Computed values

Compound; Symmetry; Method; Result
Cs2RbKF4; P2/m; DFT (PBEsol); ε(0) 9
AgHg2BSe2S2; Pmn21; DFT (r2SCAN); calculated E_gap 0.6 eV
Rb2AgAuSe2; P-6m2; DFT (PBEsol); "elastic modulus C44 13.40 GPa; polycrystalline Poisson's ratio ν (Hill average) 0.298; aggregate compressional wave velocity VP 3.033 km/s; aggregate shear-wave velocity VS 1.627 km/s; Debye temperature from elastic constants 176.6 K"
BaAu2Sn2; I4/mmm; r²SCAN+SOC; density of states N(E) averaged over approximately EF ± 0.2 eV 0.429 states/eV per atom